Q: What does r²SCAN give for Cs2Rb2CdP2 (R-3m) (on the lattice of Cs2K2CdP2)?
A: The mean nearest-neighbour (NN) spacing is 3.061 Å and the average distance from the Rb site to its 9 nearest neighbors is 3.741 Å.

Q: What does r²SCAN give for YZnNiSn2 (I-4m2) (on the lattice of YZnNiGe2)?
A: The mean nearest-neighbour (NN) spacing is 2.547 Å and the average distance from the Sn site to its 5 nearest neighbors is 2.434 Å.

Q: What does r²SCAN give for F6IrNa (R-3, No. 148) (+3% uniaxial strain along [1-100], other dimensions held)?
A: The mean nearest-neighbour (NN) spacing is 1.935 Å.

Q: What does r²SCAN give for GaIr2Zr (I4/mmm, No. 139) (on the lattice of TiIr2Ga)?
A: The mean nearest-neighbour (NN) spacing is 2.668 Å and the average distance from the Zr site to its 12 nearest neighbors is 2.740 Å.

Q: What does HSE06+D3 give for ordered InSeBr0.5I0.5 (Cm, No. 8) (on the lattice of In2Te2BrI)?
A: The mean nearest-neighbour (NN) spacing is 2.601 Å and the average distance from the Se site to its 3 nearest neighbors is 2.669 Å.

Task: estimate the GGA-PBEsol result for CuTi (P21/m, No. 11) (on the lattice of TiPt).
Answer: mean nearest-neighbour (NN) spacing 2.662 Å and average distance from the Cu site to its 12 nearest neighbors 2.769 Å

Q: What does r²SCAN give for Ag3ScY2 (P4/mmm, No. 123) (on the lattice of Y2ScCu3)?
A: The mean nearest-neighbour (NN) spacing is 2.902 Å and the average Ag-site bond length (first coordination sphere) is 3.076 Å.

Task: estimate the r²SCAN result for chalcopyrite BeSiN2 (I-42d) (+2% biaxial strain in the (110) plane, other dimensions held).
Answer: mean nearest-neighbour (NN) spacing 1.762 Å, minimum distance from Si to its nearest neighbors 1.754 Å and maximum first-shell bond length around silicon 1.763 Å

Task: estimate the r²SCAN result for W3NbC2N2 (Pmm2) (on the lattice of Ta3NbC2N2).
Answer: mean nearest-neighbour (NN) spacing 2.221 Å and average distance from the W site to its 6 nearest neighbors 2.232 Å

Q: What does r²SCAN give for ordered Cd0.2Mg0.8S0.8Se0.2 (I-4m2, No. 119) (-4.5% biaxial strain in the (110) plane, other dimensions held)?
A: The mean nearest-neighbour (NN) spacing is 2.402 Å, the minimum distance from S to its nearest neighbors is 2.378 Å and the maximum first-shell bond length around sulfur is 2.473 Å.

Task: estimate the r²SCAN result for ordered In0.375Ga0.375Al0.25As (R3m, No. 160) (on the lattice of In3Ga3Al2Sb8).
Answer: mean nearest-neighbour (NN) spacing 2.679 Å and average distance from the As site to its 4 nearest neighbors 2.731 Å

Q: What does r²SCAN give for AlGa2Pd2Y (P-3m1, No. 164) (on the lattice of YPd2ZnGa2)?
A: The mean nearest-neighbour (NN) spacing is 2.638 Å and the average distance from the Al site to its 14 nearest neighbors is 2.882 Å.

Q: What does r²SCAN give for scheelite LuO4V (+3% shear strain between [100] and [001])?
A: The mean nearest-neighbour (NN) spacing is 1.816 Å, the minimum distance from V to its nearest neighbors is 1.720 Å and the maximum first-shell bond length around vanadium is 1.728 Å.

Q: What does HSE give for ordered Sr0.5Ca0.5Ag2S2 (C2/m, No. 12) (on the lattice of BaCaAg4S4)?
A: The mean nearest-neighbour (NN) spacing is 2.732 Å and the average distance from the Sr site to its 6 nearest neighbors is 3.010 Å.

Task: estimate the r²SCAN result for MoS4Sn (I-4, No. 82) (on the lattice of HfSnS4).
Answer: mean nearest-neighbour (NN) spacing 2.278 Å and average distance from the Mo site to its 4 nearest neighbors 2.207 Å

Q: What does rVV10 give for CrF6GeIn (P3, No. 143) (on the lattice of InSnCrF6)?
A: The mean nearest-neighbour (NN) spacing is 2.014 Å.

Task: estimate the HSE result for Lu2O2Te (P-3m1, No. 164) (+1% biaxial strain in the (10-10) plane, other dimensions held).
Answer: mean nearest-neighbour (NN) spacing 2.405 Å, minimum distance from Lu to its nearest neighbors 2.228 Å and maximum first-shell bond length around lutetium 2.286 Å

Q: What does r²SCAN give for CaFH2Rb (P4/mmm, No. 123) (+1.6% uniaxial strain along [100], other dimensions held)?
A: The mean nearest-neighbour (NN) spacing is 2.432 Å, the minimum distance from Ca to its nearest neighbors is 2.232 Å and the maximum first-shell bond length around calcium is 2.282 Å.

Task: estimate the HSE result for ordered Al0.5Ga0.5Sb0.25As0.75 (Pmm2, No. 25) (+1.5% biaxial strain in the (001) plane, other dimensions held).
Answer: mean nearest-neighbour (NN) spacing 2.520 Å, minimum distance from Sb to its nearest neighbors 2.629 Å and maximum first-shell bond length around antimony 2.639 Å

Task: estimate the r²SCAN result for AsBiCaMgSr (Cmc21, No. 36) (on the lattice of SrCaMgAsSb).
Answer: mean nearest-neighbour (NN) spacing 2.861 Å and average distance from the Bi site to its 8 nearest neighbors 3.223 Å

Task: estimate the r²SCAN result for LiBiOSe (P4/nmm) (-2.25% biaxial strain in the (001) plane, other dimensions held).
Answer: mean nearest-neighbour (NN) spacing 2.403 Å, minimum distance from O to its nearest neighbors 2.311 Å and maximum first-shell bond length around oxygen 2.311 Å

Q: What does r²SCAN give for HfN4Ta2V (P4mm, No. 99) (on the lattice of Ta2NbVN4)?
A: The mean nearest-neighbour (NN) spacing is 2.134 Å and the average distance from the Hf site to its 6 nearest neighbors is 2.196 Å.

Q: What does r²SCAN give for ordered In0.75Ga0.25Bi (I-42m, No. 121) (on the lattice of In3GaSb4)?
A: The mean nearest-neighbour (NN) spacing is 2.735 Å and the average distance from the Bi site to its 4 nearest neighbors is 2.795 Å.

Q: What does GGA-PBEsol give for MgS3Zn2 (R3m, No. 160) (on the lattice of CdZn2S3)?
A: The mean nearest-neighbour (NN) spacing is 2.364 Å and the average distance from the Mg site to its 4 nearest neighbors is 2.437 Å.

Task: estimate the r²SCAN result for In5Ni (P4/mmm, No. 123) (remark: doubtful).
Answer: mean nearest-neighbour (NN) spacing 2.924 Å

Q: What does r²SCAN give for zinc-blende GaN (F-43m) (+2.4% shear strain between [110] and [001])?
A: The mean nearest-neighbour (NN) spacing is 1.942 Å, the minimum distance from Ga to its nearest neighbors is 1.942 Å and the maximum first-shell bond length around gallium is 1.961 Å.

Task: estimate the r²SCAN result for AuCaHg3 (I4mm, No. 107) (on the lattice of CaAuZn3).
Answer: mean nearest-neighbour (NN) spacing 2.635 Å and average Hg-site bond length (first coordination sphere) 2.728 Å

Task: estimate the r²SCAN result for La2Ni2Sn (Immm) (on the lattice of La2Pd2Sn).
Answer: mean nearest-neighbour (NN) spacing 2.800 Å and average distance from the Ni site to its 10 nearest neighbors 3.094 Å

Q: What does r²SCAN give for Al3Hf2Zr (Cmmm, No. 65) (on the lattice of Hf2ZrIn3)?
A: The mean nearest-neighbour (NN) spacing is 3.098 Å and the average distance from the Al site to its 12 nearest neighbors is 3.123 Å.

Q: What does r²SCAN give for AgSn2Te3 (Immm, No. 71) (+3% uniaxial strain along [010], other dimensions held)?
A: The mean nearest-neighbour (NN) spacing is 3.063 Å, the minimum distance from Ag to its nearest neighbors is 3.018 Å and the maximum first-shell bond length around silver is 3.171 Å.

Task: estimate the r²SCAN result for F6PTl (R-3m, No. 166) (+1.6% biaxial strain in the (0001) plane, other dimensions held).
Answer: mean nearest-neighbour (NN) spacing 1.798 Å

Task: estimate the HSE result for ordered Mg0.75Zn0.25S0.75Te0.25 (R3m, No. 160) (on the lattice of Cd3ZnS3Te).
Answer: mean nearest-neighbour (NN) spacing 2.517 Å and average distance from the Mg site to its 4 nearest neighbors 2.597 Å